DFT results

r2SCAN+rVV10 gives Na2BiNbO6 (#146) (in the unit cell of Na2TaNbO6) (remark: doubtful) a hole mass (harmonic mean over directions) of 8.355 m_e.
PET-MAD-S 1.6 (machine-learned potential) predicts that PdCuAl2 (#164) has an energy of formation of -0.3 eV/atom.
PBEsol gives LaNiZn2 (#65) (+1.2% axial strain in the [010] direction) a density of states within about 0.2 eV of the Fermi level of 0.645 states/eV per atom and a uniaxial stress, positive in tension of 0.869 GPa.
PBE gives ScH2F (#123) a volume of 15 Å³/atom.
PBEsol predicts that HfZrTi2O8 (#21) (under biaxial strain of +0.75% in the (001) plane) has a volume of 13 Å³/atom.
PBEsol gives Ti2GeO (#65) (in the unit cell of Ti2SnO) a mean distance to the nearest neighbour of 2.214 Å and a mean distance from the Ge site to its 8 nearest neighbours of 2.824 Å.
PBEsol predicts that Na3Hg (#225) (at 3 GPa) has a lattice constant a of 7.219 Å, a density of 4.759 g/cm³, a mean distance to the nearest neighbour of 3.126 Å, a shortest distance from Na to its first shell of neighbours of 3.126 Å, a longest distance from Na to its first shell of neighbours of 3.126 Å and a change in volume of -13.81 %. As measured, Na3Hg (α, Na3As type, P63/mmc) at ambient pressure has a density of 3.56 g/cm³ (307 K, X-ray density from lattice parameters).
PBE+D3(BJ) predicts that NaSrIn3P4 (#215) (remark: doubtful: it includes the strain energy of another functional's geometry) has an energy of formation of -0.3 eV/atom.
PET-OMAD-S+D3(BJ) (machine-learned potential) gives GaAlP2 (Pmn21) (+3% biaxial strain in the (001) plane, other dimensions held) an energy relative to the unstrained cell of 19.86 meV/atom and a mean in-plane stress, positive in tension of 5.051 GPa.
GW (G0W0 from PBE) gives cubic gallium phosphide a calculated band gap of 2.2 eV. When GaP (F-43m) is measured, the band gap is 2.2 eV (p-type).
LDA gives ordered Ta0.25Nb0.75Co2 (#156) (ferromagnetic) (remark: doubtful) a net moment of 0.1 μB/atom.
PBEsol gives ordered CdS0.5Se0.5 (#115) (under biaxial strain of +3% in the (001) plane) a lattice constant a of 4.341 Å, a lattice constant c of 5.687 Å, a density of 5.203 g/cm³, a mean distance to the nearest neighbour of 2.575 Å, a shortest distance from S to its first shell of neighbours of 2.555 Å and a longest distance from S to its first shell of neighbours of 2.555 Å.
HSE06 predicts that Ga2Al2SbPAs2 (Aem2) has a calculated smallest direct gap of 1.561 eV.
mBJ gives HgZnTe2 (P-4m2) (-1.5% uniaxial strain along [001]) a calculated smallest direct gap of 0.934 eV.
SCAN gives ZrNbRu2Si2 (Pm) (+2% uniaxial strain along [100]) a density of states within about 0.4 eV of the Fermi level of 0.579 states/eV per atom, an energy relative to the unstrained cell of 3.748 meV/atom and a uniaxial stress, positive in tension of 3.845 GPa.
PBE predicts that zinc blende ZnS (under +4.5% shear between [110] and [001]) has an energy relative to the unstrained cell of 5.881 meV/atom and a shear stress of 2.076 GPa.
HSE06 gives manganese ditelluride (#205) a net moment of 1.2 μB/atom.
LDA predicts that Zr2N2S (#194) (under +0.75% shear between [1-100] and [11-20]) (remark: without LO-TO splitting) has a top optical phonon of 642 cm-1.
MACE-MPA-0 (machine-learned potential) predicts that HgZn4S4Se (R3m) has a lowest optical phonon at the zone centre (negative if imaginary) of 29.57 cm⁻¹.
PBE gives LiVS3 (#161) a volume of 18 Å³/atom.
vdW-DF-cx gives PtCu2Al (Cmmm) (remark: doubtful: it includes the strain energy of another functional's geometry) an energy of formation of -0.3 eV/atom.
SevenNet-l3i5 (machine-learned potential) gives CoPtGe2Si2 (#166) a shear modulus (Hill average) of 18.54 GPa, a Young's modulus (Hill average) of 52.89 GPa, an elastic constant C11 of 150.5 GPa, an elastic constant C12 of 110.8 GPa, an elastic constant C13 of 103.1 GPa and an elastic constant C33 of 139.4 GPa.
PW91 predicts that Nb3Mo3PtAl (Pmm2) has a density of states within about 0.2 eV of the Fermi level of 1.140 states/eV per atom.
RPBE gives a two-dimensional crystal of carbon (remark: without LO-TO splitting) a top optical phonon of 1567 cm-1.
PBE+rVV10L predicts that In4Te2SeS (#156) (under biaxial strain of -3% in the (0001) plane) has a calculated band gap of 0.2 eV.
LDA gives Ge2SiN4 (#122) (remark: doubtful) a hole mass (harmonic mean over directions) of 1.405 m_e.
MACE-MPA-0+D3(BJ) (machine-learned potential) gives Ce2SnO6 (P-3m1) (remark: without LO-TO splitting) a top optical phonon of 532 cm-1.
PBE predicts that W2MoO9 (Cmmm) (+2% uniaxial strain along [100], other dimensions held) (remark: doubtful) has an energy relative to the unstrained cell of 6.421 meV/atom.
PBEsol gives CuAu-ordered GaAs0.5Sb0.5 (+1% axial strain in the [001] direction) a calculated band gap of 0.0 eV. Measurements on unstrained GaAs0.5Sb0.5 (alloy, F-43m) find a band gap of 0.81 eV.
r2SCAN+D3(BJ) gives Al8Te2Se3S3 (#8) (under biaxial strain of -2.25% in the (100) plane) a longest distance from Al to its first shell of neighbours of 2.601 Å and a strain normal to the (100) plane of 1.379 %.
optB88-vdW gives Sc2InC (#194) a density of states within about 0.2 eV of the Fermi level of 0.506 states/eV per atom.
PBE gives CoNi2Fe2 (#139) (in the unit cell of CoNi2Al2) a resistivity times mean free path, ρλ (mean over directions) of 9.030 10⁻¹⁶ Ω m², a resistivity times mean free path, ρλ (in the basal plane) of 8.088 10⁻¹⁶ Ω m² and a resistivity times mean free path, ρλ (along c) of 11.77 10⁻¹⁶ Ω m².